Calculated properties

Q: What does PBEsol on HSE06 geometries give for a vacancy of Ti in tetragonal SrTiO3 (space group I4/mcm) (charge -3, spin 1/2, about C1 symmetry, nucleus: Sr with 12 O at 2.44 to 2.97 Å, 2.44 Å from the atom with the most spin, mean of 2 alike) (remark: this charge is never the stable one; some of the distortion may be the host's own)?
A: The electric quadrupole coupling constant of strontium-87 is -32.9 MHz and the spin density integrated over the atom's Voronoi cell is -0.003 electrons.